Calculated properties

| crystal | space group | theory | result |
|---|---|---|---|
| hexagonal CsLiTe | P6̄m2 | PBEsol+D3(BJ) | shear modulus (Hill average) 13.80 GPa; Young's modulus (Hill average) 34.23 GPa; elastic constant C11 42.35 GPa; elastic constant C12 16.41 GPa; elastic constant C13 11.17 GPa |
| hexagonal Ti₄GeC₂Sb | P6̄m2 | PET-OMAD-S (machine-learned potential) | shear modulus (Hill average) 91.43 GPa; Young's modulus (Hill average) 227.5 GPa; elastic constant C11 251.2 GPa; elastic constant C12 94.15 GPa; elastic constant C13 93.17 GPa; elastic constant C33 272.2 GPa |
| CoSnCl2F4 | P-1 | DFT (PBEsol) | shear modulus (Hill average) 18.00 GPa; Young's modulus (Hill average) 43.76 GPa; highest zone-centre vibration of the computed cell 464.0 cm⁻¹; largest spin moment on one atom 2.552 μB; energy of mixing from CoSnF6 and CoSnCl6 in the R-3 structure 46.00 meV/atom; Poisson's ratio (Hill average) 0.216 |
| Sr2TiGeO6 | Fm-3m | PET-OMat-S (machine-learned potential) | shear modulus (Hill average) 107.6 GPa; Young's modulus (Hill average) 266.0 GPa; elastic constant C11 291.0 GPa; elastic constant C12 106.4 GPa; elastic constant C44 119.2 GPa; Poisson's ratio (Hill average) 0.236 |
| tetragonal WCo₂Cu | I4/mmm | MACE-MPA-0 (machine-learned potential) | shear modulus (Hill average) 103.5 GPa; Young's modulus (Hill average) 272.3 GPa; elastic constant C11 316.4 GPa; elastic constant C12 188.1 GPa; elastic constant C13 218.8 GPa; elastic constant C33 344.5 GPa |
| orthorhombic Pt₂CuB | Imma | PET-MAD-S 1.6 (machine-learned potential) | shear modulus (Hill average) 38.47 GPa; Young's modulus (Hill average) 107.2 GPa; highest zone-centre vibration of the computed cell 472.2 cm⁻¹; Poisson's ratio (Hill average) 0.393; longitudinal speed of sound in a polycrystal 3.782 km/s; transverse speed of sound in a polycrystal 1.587 km/s |
| rhombohedral HgInPSe | R3m | DFT (PBEsol) | shear modulus (Hill average) 20.85 GPa; Young's modulus (Hill average) 55.80 GPa; elastic constant C11 87.81 GPa; elastic constant C12 40.16 GPa; elastic constant C13 39.29 GPa; elastic constant C33 106.4 GPa |
| RuCo2Ga3 | P4/mmm | PET-OMat-S (machine-learned potential) | shear modulus (Hill average) 75.33 GPa; Young's modulus (Hill average) 197.7 GPa; elastic constant C11 241.3 GPa; elastic constant C12 144.7 GPa; elastic constant C13 133.4 GPa; elastic constant C33 274.5 GPa |
| monoclinic lithium metagermanate (Li₂GeO₃) | Cc | DFT (PBEsol) | shear modulus (Hill average) 38.27 GPa; Young's modulus (Hill average) 97.26 GPa; Poisson's ratio (Hill average) 0.271; longitudinal speed of sound in a polycrystal 5.886 km/s; transverse speed of sound in a polycrystal 3.301 km/s |
| HfIr2B2 | I4/mmm | MACE-MPA-0 (machine-learned potential) | shear modulus (Hill average) 122.5 GPa; Young's modulus (Hill average) 318.4 GPa; elastic constant C11 367.1 GPa; elastic constant C12 215.0 GPa; elastic constant C13 190.5 GPa; elastic constant C33 457.6 GPa |
| triclinic Ag₂CdGeS₂TeSe | P1 | PET-MAD-S 1.6 (machine-learned potential) | shear modulus (Hill average) 14.28 GPa; Young's modulus (Hill average) 38.76 GPa; highest zone-centre vibration of the computed cell 344.5 cm⁻¹; energy of mixing from Ag2CdGeS2Te2 and Ag2CdGeS2Se2 in the C2 structure 2.182 meV/atom; Poisson's ratio (Hill average) 0.357; longitudinal speed of sound in a polycrystal 3.442 km/s |
| Ca2HgP2 | I4/mmm | PET-OMat-S (machine-learned potential) | shear modulus (Hill average) 14.47 GPa; Young's modulus (Hill average) 38.57 GPa; elastic constant C11 74.63 GPa; elastic constant C12 28.39 GPa; elastic constant C13 9.02 GPa; elastic constant C33 104.5 GPa |
| tetragonal CaAg₂SiS₄ | I4̄2m | PET-OMAD-S (machine-learned potential) | shear modulus (Hill average) 9.88 GPa; Young's modulus (Hill average) 27.88 GPa; elastic constant C11 79.98 GPa; elastic constant C12 71.21 GPa; elastic constant C13 51.43 GPa; elastic constant C33 45.46 GPa |
| La2Se3 | R-3c | DFT (PBEsol) | shear modulus (Hill average) 12.99 GPa; Young's modulus (Hill average) 35.91 GPa; elastic constant C11 80.53 GPa; elastic constant C12 56.76 GPa; elastic constant C13 39.72 GPa |
| RbKNaRhH6 | P3m1 | BLYP | shear modulus (Hill average) 7.79 GPa; Young's modulus (Hill average) 19.16 GPa; highest zone-centre vibration of the computed cell 1747 cm⁻¹; energy of mixing from K2NaRhH6 and Rb2NaRhH6 in the P-3m1 structure 1.650 meV/atom; Poisson's ratio (Hill average) 0.230; longitudinal speed of sound in a polycrystal 3.118 km/s |
| trigonal Rh₃P₃I₅Br | P31m | PET-MAD-S 1.6+D3(BJ) (machine-learned potential) | shear modulus (Hill average) 17.78 GPa; Young's modulus (Hill average) 46.46 GPa; elastic constant C11 99.28 GPa; elastic constant C12 36.58 GPa; elastic constant C13 15.40 GPa; elastic constant C33 52.39 GPa |
| tetragonal BaSnTe₂ | P4/mmm | DFT (PBEsol) | shear modulus (Hill average) 17.44 GPa; Young's modulus (Hill average) 45.29 GPa; highest zone-centre vibration of the computed cell 139.2 cm⁻¹; Poisson's ratio (Hill average) 0.298; longitudinal speed of sound in a polycrystal 3.256 km/s; transverse speed of sound in a polycrystal 1.746 km/s |
| monoclinic Cu₂ZrSeS₂ | Cm | PET-OMAD-S+D3(BJ) (machine-learned potential) | shear modulus (Hill average) 27.43 GPa; Young's modulus (Hill average) 72.39 GPa; highest zone-centre vibration of the computed cell 361.3 cm⁻¹; energy of mixing from Cu2ZrS3 and Cu2ZrSe3 in the C2/m structure 3.129 meV/atom; Poisson's ratio (Hill average) 0.320; longitudinal speed of sound in a polycrystal 4.289 km/s |
| monoclinic Pb₆S₂Te₃Se | Cm | PET-OMat-S (machine-learned potential) | shear modulus (Hill average) 16.54 GPa; Young's modulus (Hill average) 42.46 GPa; highest zone-centre vibration of the computed cell 175.3 cm⁻¹; energy of mixing from Pb3STe2 and Pb3SSe2 in the P-3m1 structure 3.642 meV/atom; Poisson's ratio (Hill average) 0.284; longitudinal speed of sound in a polycrystal 2.662 km/s |
| Ba2La2Te3S | Cm | PET-OMAD-S (machine-learned potential) | shear modulus (Hill average) 22.91 GPa; Young's modulus (Hill average) 59.07 GPa; highest zone-centre vibration of the computed cell 200.3 cm⁻¹; energy of mixing from BaLaTe2 and BaLaS2 in the R-3m structure 9.390 meV/atom; Poisson's ratio (Hill average) 0.289; longitudinal speed of sound in a polycrystal 3.619 km/s |
| cubic Mg₂LaAg | F4̄3m | PET-OMAD-S (machine-learned potential) | shear modulus (Hill average) 8.41 GPa; Young's modulus (Hill average) 23.68 GPa; elastic constant C11 50.14 GPa; elastic constant C12 38.68 GPa; elastic constant C44 10.88 GPa; Poisson's ratio (Hill average) 0.407 |
| cubic TiV₂Cu | F4̄3m | SevenNet-0 (machine-learned potential) | shear modulus (Hill average) 28.67 GPa; Young's modulus (Hill average) 80.70 GPa; elastic constant C11 188.8 GPa; elastic constant C12 123.1 GPa; elastic constant C44 26.19 GPa; Poisson's ratio (Hill average) 0.407 |
| trigonal Al₃NP₂ | P3m1 | DFT (PBEsol) | shear modulus (Hill average) 47.50 GPa; Young's modulus (Hill average) 123.4 GPa; elastic constant C11 161.9 GPa; elastic constant C12 68.38 GPa; elastic constant C13 59.45 GPa; elastic constant C33 232.0 GPa |
| monoclinic Ta₃MoAs₄ | C2 | PET-OMAD-S (machine-learned potential) | shear modulus (Hill average) 88.86 GPa; Young's modulus (Hill average) 229.1 GPa; Poisson's ratio (Hill average) 0.289; longitudinal speed of sound in a polycrystal 5.076 km/s; transverse speed of sound in a polycrystal 2.765 km/s; elastic Debye temperature 358.8 K |